Crystal  Case  Functional  Remark  BE(Ru 3d5/2) relative to the Fermi edge with single-line experimental calibration [eV]  XPS chemical shift of Ru 3d5/2 from the substrate component [eV]  Initial-state Ru 3d5/2 chemical shift referenced to the substrate signal [eV]  Final-state contribution to the Ru 3d5/2 core-level shift relative to the substrate peak [eV]
Ru(0001)-(1×1)-H with H in all fcc hollows  surface Ru atom (bonded to 3 H and 9 Ru, and to In of the adsorbate; 0.1 Å above the adsorbate-free surface's top heavy atom) beside intact adsorbed InCl3, coverage 0.99 per nm²  r²SCAN ΔSCF on r²SCAN+rVV10 geometries  its lab check passed, but had no case like this  279.75  -0.24  -0.27  0.03